1. rhombohedral Sr$_2$CaNi$_7$B$_2$ (R$\bar{3}$m, rhombohedral): DFT-r2SCAN modulus of the calcium nuclear quadrupole coupling e²Qq/h 5.87 MHz, highest ν$_{NQR}$(Ca) 1.26 MHz, boron electric field gradient (V$_{zz}$) -0.36 ×10²¹ V/m², EFG asymmetry parameter η at the B site 0.00, modulus of the boron nuclear quadrupole coupling e²Qq/h 0.354 MHz, highest ν$_{NQR}$(B) 0.177 MHz
2. monoclinic Rb$_3$KRh$_2$O$_6$ (C2/m, monoclinic): DFT-r2SCAN net spin moment 0.00 μB/atom
3. triclinic C$_5$H$_6$AgClN$_2$O$_4$ (P$\bar{1}$, triclinic): r²SCAN+rVV10 electron effective mass at 7° from the a axis 1.5 m₀, electron effective mass along an axis tilted 15 degrees from [111] 11 m₀, electron effective mass along an axis tilted 11 degrees from [01$\bar{1}$] 44 m₀
4. triclinic C$_{10}$H$_{20}$O$_3$S$_2$ (P$\bar{1}$, triclinic): r²SCAN+rVV10 shifted to the HSE06 gap long-wavelength refractive index 1.66, ε$_∞$ 2.77, index of refraction n for 589 nm light 1.68, static electronic birefringence 0.078, birefringence Δn at 589 nm 0.082, Abbe number V$_d$ 51
5. rhombohedral Pd$_6$Cu$_3$Ag$_2$ (R$\bar{3}$m, rhombohedral): DFT-r2SCAN shear modulus 55.0 GPa, Young modulus 148 GPa, Poisson ratio (ν) 0.35, volumetric mass density 10.9 g/cm3, B 161 GPa, universal elastic anisotropy (A$_U$) 1.2
6. monoclinic Ca$_4$LaPd$_2$ (P2$_1$/m, monoclinic): DFT-r2SCAN minimum calcium–palladium bond distance d$_{min}$ 2.90 Å, minimum lanthanum–palladium bond distance d$_{min}$ 2.90 Å
7. beta-CrPO4 (Cmcm): r²SCAN+U E(VB) − E(VB−1) in the spin channel of the valence-band maximum 0.00 eV
8. B2 Ni6 Zn1 (Immm): DFT-r2SCAN mean atomic volume 9.5 Å^3/atom
9. rhombohedral Hf$_3$NbC$_2$N$_2$ (R$\bar{3}$m, rhombohedral): DFT-r2SCAN T$_{vis}$ of a 10 nm film 71 %, hyperbolic spectral bandwidth Δ(ħω) 0.00 eV, average interband contribution to Im(ε) in the 800–2500 nm range 25
10. cubic CrCo$_7$ (Fm$\bar{3}$m, cubic): DFT-r2SCAN site-resolved magnetic moment (Cr) -2.85 μB
11. monoclinic Li$_2$PaCoH$_8$ (P2/m, monoclinic): DFT-HSE06 calculated bandgap E$_g$ for a single spin orientation 3.53 eV
12. K2BaCdBr6 (R3): r²SCAN+rVV10 m*$_{DOS}$ (electrons) 0.49 m₀, N$_c$ at room temperature 8.6e+18 cm⁻³, spacing of the two lowest CBs 1.52 eV, hole effective mass m$_p$* 8.1 m₀, m$_h$* (DOS) 15 m₀, effective density of states at the valence band edge at room temperature 1.5e+21 cm⁻³
13. Sr4AgIn (P21/m): DFT-r2SCAN ρλ along the worst axis 52.2 ×10⁻¹⁶ Ω m²
14. tetragonal MgInSn$_2$ (P4/mmm, tetragonal): DFT-r2SCAN (remark: elastically unstable) volumetric mass density 6.23 g/cm3
15. tetragonal Sc$_4$Pd$_{15}$In (P4/mmm, tetragonal): DFT-r2SCAN CIE 1976 lightness 81, redness (a*) -3, b* -7, chroma (C*$_{ab}$) 8
16. monoclinic C$_{10}$H$_{14}$NO$_5$P (P2$_1$, monoclinic): r²SCAN+rVV10 mean atomic volume 9.1 Å^3/atom
17. orthorhombic LaMgZn$_{10}$ (Pmmm, orthorhombic): DFT-r2SCAN bare plasma frequency ω$_{pl}$ 5.00 eV, Fermi velocity v$_F$ (rms) 8.21 ×10⁵ m/s, ρ·λ 17.3 ×10⁻¹⁶ Ω m², minimum plasma frequency 3.89 eV, largest intraband plasma frequency 6.20 eV, resistivity × MFP along the best axis 12.5 ×10⁻¹⁶ Ω m²
18. cubic Ra$_2$MnNpO$_6$ (Fm$\bar{3}$m, cubic): r²SCAN+U site-resolved magnetic moment (Mn) 4.14 μB, site-resolved magnetic moment (Np) 1.37 μB, site-resolved magnetic moment (O) -0.05 μB
19. Cu4AgZn5 (P4/mmm): DFT-r2SCAN elastic stiffness C11 142 GPa, elastic stiffness C12 119 GPa, elastic stiffness C13 123 GPa, elastic stiffness C33 136 GPa, elastic stiffness C44 86.4 GPa, elastic stiffness C66 85.8 GPa
20. Eu2MnH6 (Fm-3m): DFT-r2SCAN electron effective mass m* 4.60 m₀
21. orthorhombic NbCr$_2$P (Cmcm, orthorhombic): DFT-r2SCAN minimum chromium–phosphorus bond distance d$_{min}$ 2.38 Å, minimum niobium–phosphorus bond distance d$_{min}$ 2.59 Å
22. monoclinic GaNb$_2$Te$_4$ (C2/m, monoclinic): r²SCAN+rVV10 modulus of the niobium nuclear quadrupole coupling e²Qq/h 27.8 MHz, highest ν$_{NQR}$(Nb) 4.47 MHz
23. B2 Co5 Nb2 Zn1 (P4/mbm): DFT-r2SCAN modulus of the zinc nuclear quadrupole coupling e²Qq/h 6.43 MHz, highest ν$_{NQR}$(Zn) 1.93 MHz, boron electric field gradient (V$_{zz}$) -0.05 ×10²¹ V/m², EFG asymmetry parameter η at the B site 0.87, modulus of the boron nuclear quadrupole coupling e²Qq/h 0.047 MHz, highest ν$_{NQR}$(B) 0.026 MHz
24. rhombohedral Ag$_7$SbTe$_6$ (R3, rhombohedral): r²SCAN+rVV10 E$_F$-referenced center of mass of the occupied Te 5s partial DOS -11.20 eV, Te 5p electron count per atom (filled states) 4.5, E$_F$-referenced center of mass of the occupied Te 5p partial DOS -2.66 eV